| Formula | Space group | Method | Remark | Result |
|---|---|---|---|---|
| GeBi<sub>2</sub>STe<sub>3</sub> | No. 160 | rev-vdW-DF2 | - | volume 31.8 Å³ per atom |
| HgCN<sub>2</sub> | No. 166 | DFT (LDA) | - | elastic constant C13 91.12 GPa; elastic constant C33 234.0 GPa; elastic constant C44 10.00 GPa; Poisson's ratio (Hill average) 0.421; longitudinal speed of sound in a polycrystal 4.088 km/s; transverse speed of sound in a polycrystal 1.506 km/s |
| Fr2RbH3 | I4/mmm | PET-MAD-S 1.6 (machine-learned potential) | - | elastic constant C44 7.73 GPa; Poisson's ratio (Hill average) 0.261; longitudinal speed of sound in a polycrystal 2.239 km/s; transverse speed of sound in a polycrystal 1.274 km/s; elastic Debye temperature 133.2 K |
| Y<sub>2</sub>SnN<sub>2</sub> | No. 139 | DFT-HSE06 | doubtful: it includes the strain energy of another functional's geometry | formation energy -1.25 eV per atom |